Ru (P63/mmc), free-standing 0.85 nm thick (0001) film, 4 atomic layers / PBEsol on rescaled r2SCAN geometries (remark: this method missed its lab check on elements' work functions) / electron work function 5.15 eV
Ir (iridium) (Fm-3m), freestanding 0.67-nm-thick (111)-oriented thin film, slab of 3 atomic layers, ordered N adlayer (7.8 atoms/nm²) on the top surface / r²SCAN (remark: this method missed its lab check on elements' work functions; the adsorbed layer is unstable against desorbing as molecules) / (Φ_top + Φ_bottom)/2 5.90 eV
RhAl (rhodium aluminide) (Pm-3m), freestanding 0.21-nm-thick (110)-oriented thin film, 1 monolayer / RPBE on rescaled r2SCAN geometries (remark: this method missed its lab check on elements' work functions) / electron work function 4.88 eV
clean Mo(110) surface, inhibitor layer of 1-octanethiol (bound by OctSH → C8H17S* + ½ H2), 0.7 molecules per nm² in a 1.54 nm² surface cell / r2SCAN+rVV10 / E_vac − E_F 3.80 eV
Rh(110) substrate with a pseudomorphic Mo coating, overlayer coverage Θ = 1 monolayer / r2SCAN+rVV10 (remark: the slab's magnetism may be an artefact) / E_vac − E_F 4.03 eV / shortest adlayer–Rh(substrate) interatomic distance, first adlayer 2.55 Å / Bader charge per atom in the first layer 0.58 e / abs(m_s) per atom in the topmost layer, Hirshfeld partitioning 0.01 μB / surface-layer d-band centre with respect to the Fermi level -0.34 eV
clean Cu(111) surface, inhibitor layer of methoxytrimethylsilane (bound by SiMe3(OMe) → SiC4H11O* + ½ H2), 0.7 molecules per nm² in a 1.48 nm² surface cell / r2SCAN+rVV10 (remark: this layer may not form) / E_vac − E_F 4.10 eV
bare NiSi(010) surface, indexed in Pnma with b as the shortest axis, inhibitor layer of aniline (bound by aniline → C6H6N* + H*), 0.9 molecules per nm² in a 1.13 nm² surface cell / r2SCAN+rVV10 (remark: the slab has a lower form) / E_vac − E_F 3.88 eV
pseudomorphic Pt on clean Ta-terminated θ-TaN(0001), 3 ML coverage / r2SCAN+rVV10 (remark: the slab's magnetism may be an artefact) / E_vac − E_F 5.74 eV / shortest adlayer–Ta(substrate) interatomic distance, first adlayer 2.72 Å / Bader charge per atom in the first layer -0.54 e / abs(m_s) per atom in the topmost layer, Hirshfeld partitioning 0.44 μB / surface-layer d-band centre with respect to the Fermi level -2.10 eV
MoSi2 (molybdenum disilicide) (I4/mmm), freestanding 0.59-nm-thick (101)-oriented thin film, 6 atomic layers thick, terminated on each side by Si 0.99 Å above the next Mo plane before relaxation, ordered top-side H adsorption at 7.4×10¹⁴ atoms/cm² / PBEsol on rescaled r2SCAN geometries (remark: this method missed its lab check on elements' work functions) / (Φ_top + Φ_bottom)/2 4.72 eV
pseudomorphic Re on bare TiC(100), 2 monolayers / r2SCAN+rVV10 / E_vac − E_F 4.49 eV / shortest adlayer–C(substrate) interatomic distance, first adlayer 2.08 Å / Bader charge per atom in the first layer 0.18 e / abs(m_s) per atom in the topmost layer, Hirshfeld partitioning 0.00 μB / surface-layer d-band centre with respect to the Fermi level -0.90 eV
atomic C adlayer on Rh(211), cell cross-section 1.07 nm^2 / rev-vdW-DF2 (remark: the surface itself rearranges; at best metastable in rev-vdW-DF2) / work function at an adsorbate density of 15.9 nm⁻² 5.63 eV / q_Bader per adsorbate (average, 15.9 nm⁻²) -0.42 e
atomic O adlayer on Ni(111), cell cross-section 0.85 nm^2 / rev-vdW-DF2 (remark: the surface itself rearranges) / work function at an adsorbate density of 14.2 nm⁻² 6.91 eV / q_Bader per adsorbate (average, 14.2 nm⁻²) -0.71 e
NH adlayer on the Al/Co-terminated CoAl(110) surface, cell cross-section 0.91 nm^2 / rev-vdW-DF2 (remark: the surface itself rearranges) / work function at an adsorbate density of 13.2 nm⁻² 2.85 eV / q_Bader per adsorbate (average, 13.2 nm⁻²) -1.17 e
H-covered Al(110) at a coverage of 1.1 H atoms/nm², starting from the clean surface, 0.90 nm^2 surface supercell / rev-vdW-DF2//r2SCAN+rVV10 (remark: r2SCAN+rVV10 missed its lab check on level shifts) / φ 4.46 eV / work function shift with respect to the unmodified surface 0.20 eV
NiSi2 (nickel disilicide) (Fm-3m), freestanding [100]-oriented nanowire, 0.43 nm in diameter,, 6 atoms per unit cell, composition Ni2Si4 / r²SCAN (remark: this method missed its lab check on elements' work functions; partly reconstructed from the ideal cut; counted from a Fermi level inside its gap) / electron work function 4.34 eV
MoP (P-6m2), free-standing 0.65 nm thick (11-20) film, 4 atomic layers / r²SCAN (remark: this method missed its lab check on elements' work functions) / electron work function 4.60 eV